tetragonal Au3Mn2 [I4/mmm, No. 139] | SevenNet-0 (machine-learned potential) (remark: not the ground state; without LO-TO splitting) | ω_max(Γ) 176 cm^-1
tetragonal W2Ni4Al3Ge3 [I4/mmm, No. 139] | DFT (PBEsol) | mean atomic volume 13.0 Å^3/atom
tetragonal Hf6ZrTiRh4 [I4mm, No. 107] | LAK (remark: doubtful: it includes the strain energy of another functional's geometry) | enthalpy of formation -0.60 eV per atom
rhombohedral InAlO3 [R-3, No. 148] | hybrid DFT (HSE06) | computed bandgap 4.33 eV
rhombohedral GaTe [R-3m, No. 166], +1.5% uniaxial deformation along [11-20] | r²SCAN+D3(BJ) | c 25.21 Å | mass density 5.339 g/cm3 | avg. NN distance r_NN 2.540 Å | smallest first-neighbour distance of tellurium 2.664 Å | maximum distance from Te to its first-shell neighbors 2.678 Å | mean strain normal to the load axis -0.364 % [experiment: unstrained GaTe (monoclinic, C2/m): density 5.44 g/cm³]
orthorhombic ordered Hg0.5Zn0.5Te [Pmc21, No. 26] | DFT (PBEsol) (remark: without LO-TO splitting) | ω_max(Γ) 180 cm^-1
rhombohedral SrCu [R-3m, No. 166], -1% uniaxial deformation along [0001] | MN12-L | N(E) within ~0.2 eV of E_F 0.634 states/eV per atom | average band velocity magnitude at E_F 4.274 10⁵ m/s
orthorhombic KInSe [Cmcm, No. 63], at the lattice parameters of KAuSe | hybrid DFT (HSE06) | N(E) within ~0.2 eV of E_F 0.082 states/eV per atom